[r²SCAN+rVV10 on rescaled r²SCAN geometries] Pt [Fm-3m], Ar trapped at a vacancy, vacancies in equilibrium, under 1 bar of Ar, if no compound forms (remark: not checked against measurements; run without spin, though r2SCAN would give the crystal moments): log10 of the equilibrium concentration of dissolved Ar in atoms per host atom at 100 °C = -83.9, log10 of the equilibrium concentration of dissolved Ar in atoms per host atom at 400 °C = -49.6, log10 of the equilibrium concentration of dissolved Ar in atoms per host atom at 800 °C = -33.6